First-principles data

gas-phase reaction GaCl2(NHEt) → GaCl2 + NHEt; PBE0-D3(BJ); reactant Ga-N distance to the leaving group 1.782 angstrom; sum of Wiberg-Mayer bond orders to the leaving ligand 1.02; relaxed stretching force constant of the bond being broken 403 N/m; sum of Bader atomic charges over the leaving ligand in the reactant -0.47 e; De (frozen fragment geometries) 344 kJ/mol
gas-phase reaction GaH2(NEtMe) → GaH2 + NEtMe; PBE0-D3(BJ); reactant Ga-N distance to the leaving group 1.811 angstrom; sum of Wiberg-Mayer bond orders to the leaving ligand 1.08; relaxed stretching force constant of the bond being broken 374 N/m; sum of Bader atomic charges over the leaving ligand in the reactant -0.52 e; De (frozen fragment geometries) 348 kJ/mol
gas-phase reaction GaCl2(NMe2) → GaCl2 + NMe2; PBE0-D3(BJ); reactant Ga-N distance to the leaving group 1.785 angstrom; sum of Wiberg-Mayer bond orders to the leaving ligand 0.99; relaxed stretching force constant of the bond being broken 417 N/m; sum of Bader atomic charges over the leaving ligand in the reactant -0.46 e; De (frozen fragment geometries) 309 kJ/mol
gas-phase reaction Ga(NH2)2(NMe2) → Ga(NH2)2 + NMe2; PBE0-D3(BJ); reactant Ga-N distance to the leaving group 1.810 angstrom; sum of Wiberg-Mayer bond orders to the leaving ligand 0.91; relaxed stretching force constant of the bond being broken 373 N/m; sum of Bader atomic charges over the leaving ligand in the reactant -0.55 e; De (frozen fragment geometries) 317 kJ/mol
gas-phase reaction GaH2(NiPr2) → GaH2 + NiPr2; PBE0-D3(BJ); reactant Ga-N distance to the leaving group 1.814 angstrom; sum of Wiberg-Mayer bond orders to the leaving ligand 1.10; relaxed stretching force constant of the bond being broken 365 N/m; sum of Bader atomic charges over the leaving ligand in the reactant -0.51 e; De (frozen fragment geometries) 349 kJ/mol
gas-phase reaction GaMe2(NHMe) → GaMe2 + NHMe; PBE0-D3(BJ); reactant Ga-N distance to the leaving group 1.818 angstrom; sum of Wiberg-Mayer bond orders to the leaving ligand 1.03; relaxed stretching force constant of the bond being broken 358 N/m; sum of Bader atomic charges over the leaving ligand in the reactant -0.56 e; De (frozen fragment geometries) 367 kJ/mol